1. YPdGa (Pnma): G₀W₀@HSE06 with spin-orbit coupling inversion energy by G0W0 (negative if inverted) -1.16 eV, margin of the class by G0W0 1.16 eV
2. AgZn2GaS4 (I-4, tetragonal): r2SCAN+rVV10 net magnetic moment 0.00 μB/atom